{"formula": "Sr3Fe2O5", "sg": "Immm", "case": "transition: Néel", "xc": "r2SCAN+U fit to orders", "T_N^MF (total-energy mapping) [K]": 408, "Weiss constant from a fit to ordered spin states [K]": -415, "magnon band width W_mag (fit to spin configurations) [meV]": 53, "spin-wave velocity v_sw from exchange constants fitted to different magnetic orders [km s⁻¹]": 23.8}
{"formula": "double perovskite MoNiBa2O6", "case": "transition: Néel", "xc": "r2SCAN+U fit to orders", "T_N^MF (total-energy mapping) [K]": 51, "Weiss constant from a fit to ordered spin states [K]": -60, "magnon band width W_mag (fit to spin configurations) [meV]": 14, "spin-wave velocity v_sw from exchange constants fitted to different magnetic orders [km s⁻¹]": 10.1}
{"formula": "FeO", "sg": "C2/c", "case": "transition: Néel", "experiment": "FeO (Fm-3m): Curie-Weiss temperature = -570 K (fit above 198 K; probably not exactly stoichiometric, magnetic susceptibility)", "xc": "r2SCAN+U fit to orders", "T_N^MF (total-energy mapping) [K]": 309, "Weiss constant from a fit to ordered spin states [K]": -148, "magnon band width W_mag (fit to spin configurations) [meV]": 52, "spin-wave velocity v_sw from exchange constants fitted to different magnetic orders [km s⁻¹]": 13.3}